We ran optPBE-vdW on the (11-20) surface of HgGa4Sb4Te (R3m) (6.5 Å film) and found that its electron affinity χ is 4.69 eV. We ran mBEEF on the (110) surface plane of Cs2NaFeCl6 double perovskite (14.5 Å thick) and found that its electron affinity χ is 5.79 eV. We ran HSE06 on the (101) surface plane of tetragonal CaCl2 (P4_2/mnm, no. 136) (13.9 Å thick) and found that its electron affinity χ is 1.81 eV. When the (100) surface plane of monoclinic CaBiS2Br (C2/m, no. 12) (13.2 Å thick) is calculated with r²SCAN, the electron affinity χ is 4.19 eV. When the (100) surface plane of orthorhombic CoPS (Pmn2_1, no. 31) (13.4 Å thick) is calculated with HSE06, the electron affinity χ is 4.71 eV. We ran PBEsol on a (110)-oriented slab of RbScO2 (around 10 Å in thickness, indices relative to the ordered structure's axes, outermost Rb exchanged for K) and found that its electron affinity χ is 1.61 eV. We ran rVV10 on a sheet of ZrF4 (Ccce) (2 layers) and found that its electron affinity χ is 4.51 eV. We ran BEEF-vdW on the (100) surface plane of orthorhombic In3Ga2AsSb4 (Imm2, no. 44) (8.9 Å thick) and found that its electron affinity χ is 4.24 eV. We ran MS1 on a 2D sheet of Pt3PdSe8 and found that its electron affinity χ is 4.57 eV. When the (010) surface plane of monoclinic MgPb3S3Se (Cm, no. 8) (6.1 Å thick) is calculated with LDA, the electron affinity χ is 4.28 eV. When a 2D sheet of monoclinic PtSe2Br2 (C2/m, no. 12) (thickness of 2 layers) is calculated with r²SCAN+rVV10, the electron affinity χ is 5.33 eV. When the (010) surface plane of orthorhombic Sc3GaAlN5 (Imm2, no. 44) (6.6 Å thick) is calculated with HSE06, the electron affinity χ is 2.56 eV. We ran r²SCAN+D3(BJ) on the (010) surface plane of orthorhombic Rb2PdO2 (Cmc2_1, no. 36) (5.6 Å thick) and found that its electron affinity χ is 0.39 eV. When the (010) surface plane of monoclinic Be2HgZnSe4 (Cm, no. 8) (9.7 Å thick) is calculated with HISS+SOC, the electron affinity χ is 3.46 eV. We ran rSCAN on the (001) surface plane of orthorhombic CaMgS2 (Cmcm, no. 63) (13.7 Å thick) and found that its electron affinity χ is 1.76 eV. When the (11-20) surface plane of trigonal BaMnWO6 (P312, no. 149) (10.2 Å thick) is calculated with PBEsol, the electron affinity χ is 4.67 eV.